Computed values

According to DFT-PBE, the (11-20) facet of GeSi2C2Sn [P3m1, no. 156] (3.5 Å thick film) has a mean distance to the closest neighbouring atom of 1.936 Å, a height difference between the highest and lowest nuclei in the film of 3.196 Å and a separation of the closest pair of atoms of 1.781 Å. According to DFT-PBE, InCu2LaO4 [C2/m, no. 12] has a volume per atom of 16.4 Å³/atom. According to DFT (LDA), Zn5S2Te3 [R3m, no. 160] (remark: doubtful: it includes the strain energy of another functional's geometry) has a formation energy per atom of -0.55 eV per atom. At the PET-OMat-S (machine-learned potential) level, the (0001) surface of hcp Mg [P63/mmc] (12.8 Å film) shows a surface energy γ of 0.51 J m-2. In experiments on Mg (P63/mmc), the mean surface energy is 0.79 J/m². According to DFT-PBE, Al2NP [P-4m2, no. 115] has a calculated min. direct gap of 1.638 eV. At the optB88-vdW level, Sb incorporated on the W sublattice (next to 3 S and 3 Te) in MoWS3Te [P3m1, no. 156] (1 of 6 replaced) shows a calculated E_gap (HOMO-LUMO) of 0.000 eV. At the RPBE level, the (110) surface of GeSiO4 [I41md] (4.3 Å film) shows a surface energy γ of 0.57 J m-2. At the PBE+D3(BJ) level, an isolated sheet of 1T-HfSe2 [P-3m1, no. 164] (2 monolayers) shows an electron effective mass of 0.32 m0. According to DFT-PBE, the (11-20) facet of α-Bi (13.8 Å thick film) has a work function φ of 4.03 eV. As measured, Bi (R-3m) has a work function of 4.22 eV (relatively uncertain, photoemission). According to DFT-PBE, a neutral Te vacancy (6-fold site) in a sheet of Sb2Te3 (biaxial strain ε∥ = -2%, cell size 45 atoms) has a vertical height h between the lowest and highest atoms of 7.806 Å, an avg. 1NN radial relaxation around the defect (+ outward, − inward) of -0.078 Å and a largest atomic shift in the host crystal of 0.205 Å. At the DFT-PBEsol level, ZrW3Te8 [Pm] shows a near-Fermi-level density of states (DOS, window half-width ≈ 0.4 eV) of 0.477 states/eV per atom. At the DFT-r2SCAN level, Zr2Cu [C2/m, no. 12] shows a near-Fermi-level density of states (DOS, window half-width ≈ 0.4 eV) of 0.926 states/eV per atom.